{"compound": "purple plague (AuAl2)", "system": "(3 1 1) slab, film thickness 5.4 Å", "method": "PBEsol", "electron work function [eV]": 4.45}
{"compound": "AuPd2Te6", "space_group": "P-31m, #162", "system": "V_Te[0], 27-atom host supercell", "method": "HSE06", "remark": "doubtful: the cells may differ in a second way, such as a distortion that only some of them made, so their differences needn't come from the stated change", "electronic density of states near the Fermi level (within about 0.4 eV) [states/eV per atom]": 0.339}
{"compound": "K2S2O5", "space_group": "P2_1/m, #11", "system": "(0 1 0) slab, film thickness 9.2 Å", "method": "SevenNet-l3i5 (machine-learned potential)", "surface energy [J/m^2]": 0.28}
{"compound": "La2PdAl2", "space_group": "C2/m", "system": "(110) surface, 8.4 Å film", "method": "HISS", "theoretical VBM–CBM gap [eV]": 0.00}